We ran HSE06 on Zr$_{3}$RhAl$_{3}$Sn$_{2}$ (#189) and found that its computed E$_{gap}$ is 0.0 eV.
When NiAs-type AuSn (-0.5% uniaxial strain along [0001]) is calculated with GAM, the computed E$_{gap}$ is 0.0 eV. In the lab, unstrained AuSn (B8_1, P63/mmc) shows a band gap of 0 eV (a metal, no gap).